Simulation summary

Q: What does ωB97X-D3(BJ) give for gaseous GaMe2(iPr-amd)⁻ (doublet, anion of: (N,N'-diisopropylacetamidinato)dimethylgallium) (remark: the ion is at best metastable)?
A: The Hirshfeld spin population on the N,N'-diisopropylacetamidinato ligand is 0.96.